DFT results

Rh4Zn3Sb (I4/mmm) by DFT-r2SCAN → density of states within about 0.4 eV of the Fermi energy 0.251 states/eV per atom
TaMo3Se4Te4 (P1, #1) by optB88-vdW → density of states within about 0.4 eV of the Fermi energy 0.350 states/eV per atom